Calculated properties

Crystal	Symmetry	Case	Theory	Remark	Result
Pt9Pd2Sb	P4/mmm	-	DFT-PBEsol	-	density of electronic states g(E) within roughly 0.4 eV on either side of the Fermi level 1.189 states/eV per atom
rhombohedral AcCuF6	R-3m	(11-20) facet, thickness t = 10.7 Å	hybrid DFT (HSE06)	-	net spin moment 0.25 Bohr magnetons per atom
GaSF	-	Sn_{Ga} in a sheet, on 1 of 12 sublattice sites	DFT (r2SCAN)	doubtful	VBM depth below vacuum 6.64 eV
Ta3MnRu2	-	thin (110)-oriented layer, ca. 9 Å thick, outermost manganese exchanged for titanium	hybrid DFT (HSE06)	doubtful	density of electronic states g(E) within roughly 0.2 eV on either side of the Fermi level 0.453 states/eV per atom
Ti2Pd2AlSb	I-42d	-	hybrid DFT (HSE06)	-	calculated band gap 0.88 eV
triclinic YAu3Ga2	P-1	V_{Ga}[0] (next to 5 Au), 24 atoms per supercell	DFT-PBEsol	-	density of electronic states g(E) within roughly 0.4 eV on either side of the Fermi level 0.403 states/eV per atom
rhombohedral TiCrC	R3m	V_{Cr}[0], 36-site supercell, all Δμ = 0 relative to the elemental phases	DFT-PBEsol	-	E_f 2.54 eV
monoclinic SrSnGeO5	C2/c	Si_{Sn}, on 1 of 4 sublattice sites	DFT (r2SCAN)	-	calculated largest energy gap near the Fermi level 3.184 eV; calculated gap between the highest occupied and lowest unoccupied levels 3.184 eV
triclinic AgGa4Al3	P-1	V_{Al}[0] (12-fold site), 32-site supercell, all Δμ = 0 relative to the elemental phases	MS1	doubtful: it includes the strain energy of another functional's geometry	E_f 0.40 eV
rhombohedral Ti2WNb2C5	R3m	V_{Ti}[0] (site 2 of 2), 40-site supercell, all Δμ = 0 relative to the elemental phases	DFT (r2SCAN)	-	E_f 6.83 eV
orthorhombic W2Co4NiPt	Cmmm	-	DFT-PBEsol	-	mean atomic volume 11.9 Å³/atom
B2 VRu	Pm-3m	Lu substituting for V, 12.5% Lu	PBEsol+SOC	doubtful	net spin magnetisation per cell 3.93 μB; maximum local spin moment 0.742 μB
tetragonal Nb5Se4	I4/m	-	MS-B86bl	-	density of electronic states g(E) within roughly 0.4 eV on either side of the Fermi level 0.527 states/eV per atom
trigonal Sc2Se	P-3m1	I_{Se}, on 1 of 9 sublattice sites	DFT (r2SCAN)	-	substitution energy 2.32 eV
hexagonal CaZnSi	P6_3/mmc	V_{Zn}[0], 54 atoms per supercell	DFT-PBEsol	-	density of electronic states g(E) within roughly 0.4 eV on either side of the Fermi level 0.235 states/eV per atom
orthorhombic AuAgCu2	Pmmm	(110) facet, thickness t = 4.4 Å	r2SCAN+SOC	-	surface energy σ 1.14 J/m²
monoclinic Sn2Ge6Se7Te	Pm	Te_{i}[0], 32-site supercell, all Δμ = 0 relative to the elemental phases	DFT (LDA)	doubtful: it includes the strain energy of another functional's geometry	E_f 1.08 eV
Mn2Fe2Co	Fmmm	-	DFT-PBEsol	-	longitudinal acoustic velocity (polycrystalline average) 6.389 km s⁻¹; S-wave velocity of the polycrystalline material 3.266 km s⁻¹; Debye temperature from elastic constants 494.6 K
Mg8AuAl2	Immm	(001) surface, 7.1 Å film	rev-vdW-DF2	doubtful	density of electronic states g(E) within roughly 0.2 eV on either side of the Fermi level 0.561 states/eV per atom
tetragonal ordered Sc3Ga0.25Al0.75	P4/mmm	V_{Sc}[0] (site 3 of 5), 32 atoms per supercell	DFT (r2SCAN)	-	average outward displacement of the defect's nearest neighbors -0.089 Å; maximum host-atom displacement 0.154 Å
hexagonal NbCoGe	P6_3mc	-	MACE-MPA-0 (machine-learned potential)	-	mean atomic volume 14.6 Å³/atom
Mg5Rh6Sn	Cmmm	(010) surface, 13.1 Å film	DFT (r2SCAN)	-	calculated band gap 0.00 eV
trigonal Hf2ZrSiC4	P3m1	(11-20) facet, thickness t = 7.0 Å	DFT (r2SCAN)	-	surface energy σ 1.79 J/m²
BaRh2In	P63/mmc	(10-10) surface, 8.0 Å film	r2SCAN+D3(BJ)-ATM	-	density of electronic states g(E) within roughly 0.2 eV on either side of the Fermi level 0.820 states/eV per atom